Computed values

When ordered Sc₀.₅In₀.₅N in R3̄m is calculated with mBJ, the reciprocal of the direction-averaged inverse hole effective mass is 0.485 mₑ.